Computed values

According to ωB97M-V//r²SCAN+rVV10, the reaction O-H* + (O)2Si(OEt)2* → (O)3Si(OEt)* + EtOH (later ligand exchange; following O-H* + Si(OEt)4 → O-Si(OEt)3* + EtOH and then O-H* + O-Si(OEt)3* → (O)2Si(OEt)2* + EtOH; the grafted Si is bonded to two O of the surface) on a-SiO$_2$ surface, OH coverage 4.1 nm⁻² (lateral cell area of 1.45 nm²) (remark: r2SCAN+rVV10 missed its lab check on barriers; may be largely strain; one patch of a glass that a learned potential made) has an activation energy of 1.80 eV and a reverse barrier from the adsorbed products of 0.88 eV. At the HSE06-D3(BJ)//r²SCAN+rVV10 level, the reaction Sb(CH3)3(g) → Sb(CH3)2* + CH3* (dissociative adsorption) at two bonded surface atoms (bare Si and bare Si) on otherwise hydrogen-terminated Si(110) surface (lateral cell area of 1.25 nm²) (remark: r2SCAN+rVV10 missed its lab check on barriers) shows a forward reaction barrier from the adsorbed state of 1.83 eV, an energy of the transition state above the separated reactants of 0.25 eV and a reverse barrier of 3.10 eV.